compound & space group & case & functional & result \\
\hline
aluminum indium gallium oxide Al₂InGaO₆ & R3 & - & BLYP+D3 & CBM effective mass 0.28 m0 \\
HfCl₄ (hafnium tetrachloride) & P2/c & ε_biax = -0.75% in the (001) plane & LDA & theoretical min. direct gap 3.792 eV \\
LiGaAs₂O₇ & C2 & - & vdW-DF-C09 & theoretical min. direct gap 2.441 eV \\
intermetallic CuCd & Pm3̄m & ε_biax = +1% in the (001) plane & PBEsol & theoretical bandgap 0.0 eV \\